At the DFT-PBEsol level, the (010) surface of NbW2Mo2 in Fmmm (9.0 Å film) shows a surface energy of 3.16 J/m².
According to DFT-PBEsol, the (001) facet of R-MnO2 (4.6 Å film) (remark: not the ground state) has an ionization potential of 6.42 eV.